First-principles data

H_i in a-In-W-Zn-O (In:W:Zn = 3:1:2) (Q = -1, μ3-hydroxo, r(M–O) = 2.01, 2.26, 2.37 Å for M = Zn, In, W, shortest r(H···O′) = 2.37 Å) was studied in DFT-r2SCAN (remark: a learned potential made the glass; this method's wavenumbers just missed their lab check), where its O-H stretching frequency in the harmonic approximation equals 3674 cm⁻¹, its d_O-H equals 0.968 Å and its QB(H) equals 0.56 e.
Within DFT-r2SCAN, hydrogen interstitial (H_i) in amorphous Sn-Zn oxide with Sn:Zn = 1:1 (charge state -1, hydroxyl group, O–Zn bonds 2.02 and 2.33 Å, O–Sn bond 2.16 Å, nearest H···O contact 1.73 Å) (remark: a learned potential made the glass; this method's wavenumbers just missed their lab check) is found to have an O-H stretching frequency in the harmonic approximation of 3285 cm⁻¹, a d_O-H of 0.986 Å and a QB(H) of 0.63 e.
Within DFT-r2SCAN, interstitial H in amorphous In-Si oxide (In:Si = 14:1) (charge +1, as a hydroxyl whose O is bonded to In at 2.11 Å, In at 2.24 Å, In at 2.51 Å, with the next O 1.53 Å from H) (remark: a learned potential made the glass; this method's wavenumbers just missed their lab check) is found to have an O-H stretching frequency in the harmonic approximation of 2647 cm⁻¹, a d_O-H of 1.019 Å and a QB(H) of 0.63 e.
Within DFT-r2SCAN, hydrogen interstitial (H_i) in amorphous Sn-Zn oxide with Sn:Zn = 2:1 (H in a hydroxyl, charge state q = +1, hydroxyl O attached to Zn at 1.96 Å and to Sn at 2.06 Å, next O 1.84 Å from this H) (remark: a learned potential made the glass; this method's wavenumbers just missed their lab check) is found to have an O-H stretching frequency in the harmonic approximation of 3310 cm⁻¹, a d_O-H of 0.986 Å and a QB(H) of 0.63 e.
interstitial H in amorphous In-Ga oxide (In:Ga = 2:1) (charge -1, as a hydroxyl whose O is bonded to In at 2.22 Å, In at 2.24 Å, In at 2.41 Å, with the next O 1.67 Å from H) was studied in DFT-r2SCAN (remark: a learned potential made the glass; this method's wavenumbers just missed their lab check), where its O-H stretching frequency in the harmonic approximation equals 3190 cm⁻¹, its d_O-H equals 0.989 Å and its QB(H) equals 0.59 e.
H_i in a-In-Al-Zn-O (In:Al:Zn = 3:1:2) (Q = -1, μ3-hydroxo, r(M–O) = 1.84, 2.06, 2.44 Å for M = Al, Zn, In, shortest r(H···O′) = 1.52 Å) was studied in DFT-r2SCAN (remark: a learned potential made the glass; this method's wavenumbers just missed their lab check), where its O-H stretching frequency in the harmonic approximation equals 2670 cm⁻¹, its d_O-H equals 1.018 Å and its QB(H) equals 0.63 e.
Within DFT-r2SCAN, hydrogen interstitial (H_i) in amorphous In-Si oxide with In:Si = 5:1 (charge +1, hydroxyl O bonded to In at 2.09 and 2.18 Å, next O at 1.55 Å from H) (remark: a learned potential made the glass; this method's wavenumbers just missed their lab check) is found to have an O-H stretching frequency in the harmonic approximation of 3048 cm⁻¹, a d_O-H of 0.998 Å and a QB(H) of 0.63 e.
H_i in a-In-Ga-Sn-O (In:Ga:Sn = 1:1:1) (+1 charge state, OH with O bonded to Sn (2.16 Å) and In×2 (2.28/2.50 Å), d(H···O) = 1.46 Å to the next O) was studied in DFT-r2SCAN (remark: a learned potential made the glass; this method's wavenumbers just missed their lab check), where its O-H stretching frequency in the harmonic approximation equals 2331 cm⁻¹, its d_O-H equals 1.040 Å and its QB(H) equals 0.64 e.
H_i in a-In-Mg-Zn-O (In:Mg:Zn = 3:1:2) (-1 charge state, OH with O bonded to In×3 (2.26/2.30/2.39 Å), d(H···O) = 2.34 Å to the next O) was studied in DFT-r2SCAN (remark: a learned potential made the glass; this method's wavenumbers just missed their lab check), where its O-H stretching frequency in the harmonic approximation equals 3641 cm⁻¹, its d_O-H equals 0.971 Å and its QB(H) equals 0.56 e.
hydrogen interstitial (H_i) in amorphous In-Mg oxide with In:Mg = 5:1 (q = +1, H attached to an O that binds Mg at 2.05 Å, Mg at 2.15 Å and In at 2.19 Å, with the second-nearest O 1.89 Å from H) was studied in DFT-r2SCAN (remark: a learned potential made the glass; this method's wavenumbers just missed their lab check), where its O-H stretching frequency in the harmonic approximation equals 3408 cm⁻¹, its d_O-H equals 0.980 Å and its QB(H) equals 0.60 e.
interstitial H in amorphous In-Si-Zn oxide (In:Si:Zn = 3:1:2) (charge +1, as a hydroxyl whose O is bonded to Zn at 1.95 Å, Zn at 2.02 Å, In at 2.30 Å, with the next O 1.58 Å from H) was studied in DFT-r2SCAN (remark: a learned potential made the glass; this method's wavenumbers just missed their lab check), where its O-H stretching frequency in the harmonic approximation equals 2577 cm⁻¹, its d_O-H equals 1.027 Å and its QB(H) equals 0.63 e.
Within DFT-r2SCAN, interstitial H in amorphous In-Ga-Mg oxide (In:Ga:Mg = 1:1:1) (charge +1, as a hydroxyl whose O is bonded to Mg at 2.10 Å, In at 2.12 Å, Mg at 2.34 Å, with the next O 1.9 Å from H) (remark: a learned potential made the glass; this method's wavenumbers just missed their lab check) is found to have an O-H stretching frequency in the harmonic approximation of 3418 cm⁻¹, a d_O-H of 0.982 Å and a QB(H) of 0.59 e.
H_i in a-In-Sn-Zn-O (In:Sn:Zn = 4:1:1) (+1 charge state, OH with O bonded to Zn (1.99 Å) and In×2 (2.16/2.31 Å), d(H···O) = 2.01 Å to the next O) was studied in DFT-r2SCAN (remark: a learned potential made the glass; this method's wavenumbers just missed their lab check), where its O-H stretching frequency in the harmonic approximation equals 3509 cm⁻¹, its d_O-H equals 0.976 Å and its QB(H) equals 0.60 e.
interstitial H in amorphous In2O3 (in cells of 150 atoms) (charge -1, as a hydroxyl whose O is bonded to In at 2.12 Å, In at 2.13 Å, In at 2.31 Å, with the next O 1.63 Å from H) was studied in DFT-r2SCAN (remark: a learned potential made the glass; this method's wavenumbers just missed their lab check), where its O-H stretching frequency in the harmonic approximation equals 3102 cm⁻¹, its d_O-H equals 0.994 Å and its QB(H) equals 0.61 e.
Within DFT-r2SCAN, H_i in a-In-Sn-Zn-O (In:Sn:Zn = 1:1:1) (charge -1, hydroxyl O bonded to Sn at 2.08 and 2.09 Å, next O at 1.63 Å from H) (remark: a learned potential made the glass; this method's wavenumbers just missed their lab check) is found to have an O-H stretching frequency in the harmonic approximation of 2780 cm⁻¹, a d_O-H of 1.013 Å and a QB(H) of 0.62 e.
hydrogen interstitial (H_i) in amorphous In-Sb oxide with In:Sb = 5:1 (+1 charge state, OH with O bonded to In×3 (2.19/2.26/2.27 Å), d(H···O) = 2.39 Å to the next O) was studied in DFT-r2SCAN (remark: a learned potential made the glass; this method's wavenumbers just missed their lab check), where its O-H stretching frequency in the harmonic approximation equals 3666 cm⁻¹, its d_O-H equals 0.971 Å and its QB(H) equals 0.57 e.